ZrTi2Nb2N5 in I4mm
functional: optB88-vdW
calculated Eg: 0.00 eV

Pb8Te (001) in I4/mmm, #139, film thickness 5.0 Å
functional: GGA-PBEsol
remark: doubtful
work function φ: 3.64 eV

CuMgP in F-43m, #216
functional: GGA-PBEsol
wavenumber of the lowest-lying optical phonon at the Brillouin zone centre (negative if imaginary): 134.4 1/cm
optical birefringence (extraordinary minus ordinary): 0.000

Sn3Ni2, (0001)-oriented slab, thickness ≈ 12 Å, In substituted for the outermost Sn
functional: HSE12s
work function φ: 3.80 eV

MgPbSnS3 in P3m1, (11-20) surface, 7.9 Å film
functional: HSE
IP: 5.07 eV

InCd2AgSe4 in Fmm2, #42
functional: GGA-PBEsol
V/N: 27.8 Å³ per atom

Rb6Te5Se in P31m, #157
functional: r²SCAN
hole conductivity effective mass (directional harmonic mean): 1.412 m_0

Co2CrGe Heusler alloy
functional: GGA-PBEsol
DOS near EF (about ±0.2 eV): 0.614 states/eV per atom
⟨vF⟩: 1.930 10⁵ m/s
near-EF spin polarization: 98.52 %
max. atomic spin moment ms: 2.051 μ_B

SnIrY (001) in Pnma, #62, film thickness 8.0 Å
functional: HSE12s
calculated Eg: 0.00 eV

CoLiNa2H6 in P-3m1, #164
functional: HISS
calculated Eg: 4.88 eV

PtSSe in Cm, #8, freestanding sheet, 1L nanosheet
functional: HSE06+D3
cleavage energy: 0.37 J/m²

Y2MnAsO8 in I-4m2, (100) surface, 7.1 Å film
functional: HISS
CBM depth below vacuum: 4.55 eV

CaGeO3 wollastonite
functional: DFT-LDA
remark: doubtful: it includes the strain energy of another functional's geometry
formation energy per atom: -2.62 eV atom⁻¹
expt.: formation enthalpy = -1285.3 kJ/mol (triclinic, 298 K)

Pb6SeS5 in P-62m, #189
functional: GGA-PBEsol
formation energy per atom: -0.49 eV atom⁻¹

Mg2IrInO6 in R3
functional: PBEsol+SOC
remark: not the ground state; doubtful
max. atomic spin moment ms: 0.042 μ_B

Sc2NiAl8 in P4/mmm, neutral Ni-on-Al antisite (site 3 of 3), 44-atom cell, from the pure elements
functional: GGA-PBEsol
defect formation enthalpy ΔHf: -0.06 eV

ZnAgBa4 in P4/mmm, #123
functional: PET-MAD-S 1.6 (machine-learned potential)
formation energy per atom: -0.16 eV atom⁻¹

AlMg4Ca5 in P4/mmm, #123, neutral Ca-site vacancy (site 1 of 3), 40-atom simulation cell
functional: r²SCAN
mean radial displacement of the defect's first coordination shell (positive outward): -0.452 Å
largest atomic shift in the host crystal: 0.459 Å

VWO4 (110) in I41md, #109, film thickness 7.1 Å
functional: r²SCAN
work function φ: 5.18 eV

La2MgO4 (110) in Cmce, #64, film thickness 7.5 Å
functional: DFT-LDA
IP: 4.89 eV

tetragonal GeS2 in I-42d, #122
functional: evGW0@r2SCAN
calculated largest energy gap near the Fermi level: 3.998 eV
calculated energy of the lowest unoccupied state relative to the highest occupied state: 3.998 eV
expt.: GeS2 (phase not stated): band gap = 3.4 eV

B2 AlRu, Ti substitutional on Ru, 1/16 substitution
functional: r²SCAN
a-axis lattice constant: 2.994 Å
average nearest-neighbor distance at the 8-coordinate dopant site: 2.713 Å
ΔV/V (per-atom volumes): 1.137 %

Mn3Ta2Si in P63/mmc, #194
functional: HSE
magnetic moment: 0.95 μB/atom

Pt2MnZr (100) in I4/mmm, #139, film thickness 8.0 Å
functional: HSE
calculated Eg: 0.00 eV